Simulation summary

| Formula | Space group | Case | Method | Remark | Result | expt. |
|---|---|---|---|---|---|---|
| Ni2AgCu5 | C2/m | -2% biaxial strain in the (010) plane | HISS | - | net magnetization 0.22 Bohr magnetons per atom | - |
| Ni3Ag2Cu2 | No. 12 | on the lattice of Pd3Ag2Cu2 | r²SCAN | - | mean density of states in a window of roughly ±0.2 eV centred on EF 0.671 states/eV per atom; degree of spin polarisation around EF -49.25 %; largest atomic spin magnetic moment 0.721 μB | - |
| Mg4Zn4S7Se | No. 156 | +1.5% biaxial strain in the (10-10) plane | PBEsol | - | energy relative to the unstrained structure 3.010 meV/atom; average in-plane normal stress (+ tensile, − compressive) 1.570 GPa | - |
| AuCu2GeTe4 | No. 1 | - | r²SCAN | - | cell volume per atom 27.4 Å³/atom | - |
| AlAsSSe3 | No. 1 | - | r²SCAN | - | cell volume per atom 27.1 Å³/atom | - |
| In3S4 | Fd-3m | -2% biaxial strain in the (001) plane | PBEsol | - | theoretical band gap 0.00 eV | - |
| Cs2CoSeSF | Cm | - | HSE06 | doubtful | hole effective mass mh* harmonically averaged over directions 1.470 m_e | - |
| Hg3Be2S5 | R3m | -3% uniaxial strain along [0001], other dimensions held | r²SCAN | - | average electron effective mass 0.14 m_e | - |
| CuC6F5 | No. 63 | - | HSE06+D3 | - | density ρ 2.515 g/cc; nearest-neighbor distance averaged over all atoms 1.396 angstrom; cell length a 10.24 angstrom; b 11.09 angstrom; unit-cell parameter c 5.364 angstrom; average distance from the Cu site to its 2 nearest neighbors 1.994 angstrom | - |
| Pb4STe3 | No. 166 | - | PBEsol | - | hole effective mass mh* harmonically averaged over directions 0.129 m_e | - |
| GaIn5P3Sb3 | No. 25 | - | SCAN0 | doubtful: the step to a band edge, which was taken from another method's bands, may not hold here | theoretical smallest direct gap 0.990 eV | - |
| Sb2S7 | P-1 | -3% biaxial strain in the (001) plane, other dimensions held | HSE06+D3(BJ) | - | theoretical band gap 1.89 eV | - |
| Rb2TeCl4Br2 | No. 139 | - | r²SCAN | - | hole effective mass mh* harmonically averaged over directions 1.315 m_e | - |
| AuAgBr5 | No. 12 | - | HSE06 | doubtful: the cells may differ in a second way, such as a distortion that only some of them made, so their differences needn't come from the stated change | mean density of states in a window of roughly ±0.2 eV centred on EF 0.096 states/eV per atom | - |
| Nb5Pt3 | No. 115 | - | PET-MAD-S 1.6 (machine-learned potential) | - | compression modulus 179 GPa | - |
| BaMnNiP2 | No. 119 | - | vdW-DF2 | - | mean density of states in a window of roughly ±0.2 eV centred on EF 0.659 states/eV per atom | - |
| C4H14Cl2CoN2O6 | P21/c | - | r²SCAN | - | largest atomic spin magnetic moment 2.645 μB | - |
| NdCo3Ga2 | No. 191 | - | PBE | - | cell length a 9.116 angstrom; unit-cell parameter c 3.843 angstrom | a = 8.862, c = 4.105 Å (HoNi2.6Ga2.4 type) |
| CdZnSSe | No. 160 | +1.12% shear strain between [1-100] and [0001] | PBEsol | - | average electron effective mass 0.10 m_e | - |
| CsKTeSe | P3m1 | +2.4% uniaxial strain along [11-20] | PBEsol0 | - | theoretical band gap 2.08 eV | - |
| Sr2Cu2CdGe3 | No. 38 | - | LDA+SOC | - | mean density of states in a window of roughly ±0.2 eV centred on EF 0.503 states/eV per atom | - |
| Sc3InGa2Al4Sb10 | No. 5 | - | PET-MAD-S 1.6 (machine-learned potential) | - | E_form -0.34 eV/atom | - |
| Co2Pt5Ni3 | No. 12 | - | PET-OMat-S (machine-learned potential) | - | compression modulus 196 GPa | - |
| SrCaCo4C4 | No. 97 | - | MACE-MPA-0 (machine-learned potential) | - | E_form 0.12 eV/atom | - |